{"formula": "BaHgSnTe4", "sg": "I222", "xc": "r2SCAN+rVV10", "ΔEf [eV/atom]": -0.74}
{"formula": "In4As2S3", "sg": "P63/mmc", "xc": "r2SCAN+rVV10", "density [g/cm3]": 5.06, "decomposition energy (negative if stable) [meV/atom]": 108, "cohesive energy (E_coh) [eV/atom]": 3.36, "density of states at the Fermi level [per eV per atom]": 0.02}